First-principles data

Within HSE06 on r²SCAN geometries, a struck O lattice atom in HfO2 (P2₁/c baddeleyite, a < b < c, β = 99°, CN = 3 (Hf), 192-atom box at 0 K, primary knock-on aimed ~3° off [-100], 59° from any bond direction, straight-line track 1.0 Å from the Hf atom lying 3.4 Å ahead, E_PKA = 42.8 eV, single trajectory) (remark: not checked against measurements) is found to have an energy stored in the relaxed damage of 5.04 eV.